Calculated properties

## aqueous-phase silicon–nitrogen bond hydrolysis assisted by HF in silicon nitride modeled as the SiF₃-NHSiH₃ cluster, 1 M etchant, 3 more waters treated explicitly, associative channel
ωB97M-V/SMD//B3LYP-D4 results
remark: this method missed its lab check; the vibrations don't confirm a saddle
electronic energy change from the separated reactants to the first transition state (forming the Si-O bond): -23.5 kJ/mol

## aqueous SiF₃-SnH₃ + HF₂⁻ reaction (Si–Sn cleavage, SiGeSn cluster model), 1 M etchant, 3 more waters treated explicitly, associative channel
ωB97M-V/SMD//B3LYP-D4 results
remark: this method missed its lab check; no saddle was found, so a constrained structure stands in for it
electronic energy change from the separated reactants to the first transition state (forming the Si-F bond): -25.8 kJ/mol